DFT results

At the r2SCAN+rVV10 level, alpha-MnMoO4-type chromium(III) vanadate (under an applied pressure of 4.5 GPa) shows a largest spin moment on one atom of 2.753 μB. Measurements on CrVO4 (CrVO4 type, Cmcm) at ambient pressure find an ordered moment of 2.1 μB (for Cr, neutron diffraction).
At the LDA level, cubic CuMn₂Se₄ (Fd3̄m, No. 227) (↑↑↓↓) shows a largest spin moment on one atom of 2.455 μB and an energy relative to the parallel start of 23.14 meV per Mn atom.
According to M08-SO, triclinic C₈H₂₄N₆NiO₄ (P1̄, No. 2) has a largest spin moment on one atom of 1.672 μB.
At the HSE level, MgCdCoAs2O8 (P1) (+1.6% biaxial strain in the (001) plane) shows a largest spin moment on one atom of 2.737 μB.
At the GGA-PBEsol level, monoclinic dysprosium pyrosilicate (C2/m, No. 12) shows a largest spin moment on one atom of 4.838 μB.
According to r²SCAN, FeSbO4 (I41md) (spins alternating (001) planes) has a largest spin moment on one atom of 4.086 μB and an energy relative to the ferromagnetic start of -549.1 meV per Fe atom.
According to r²SCAN, trigonal KYFeCl₆ (P312, No. 149) has a largest spin moment on one atom of 3.611 μB.
According to r²SCAN, InMnGaCl6 (P312) (spins alternating (10-10) planes) has a largest spin moment on one atom of 4.492 μB.